Formula; Symmetry; Case; Theory; Remark; Result
monoclinic ZrO2; P21/c; Ge on Zr's site next to Sc on Zr's site; DFT-HSE06; -; "binding energy (positive if they attract) (Ge_Zr(0) + Sc_Zr(0) → Ge_Zr–Sc_Zr(0)) 0.47 eV; binding energy (positive if they attract) (Ge_Zr(0) + Sc_Zr(-1) → Ge_Zr–Sc_Zr(-1)) 0.10 eV; binding energy (positive if they attract) (Ge_Zr(-2) + Sc_Zr(-1) → Ge_Zr–Sc_Zr(-3)) -0.19 eV"
monoclinic HfO₂; -; nearest-neighbor Zr_Hf–W_Hf pair; DFT-HSE06; "some electrons of W_Hf–Zr_Hf(-3) may be the host's own; some electrons of W_Hf(-3) may be the host's own"; binding energy (positive if they attract) (Fermi level at the conduction band's bottom) 0.07 eV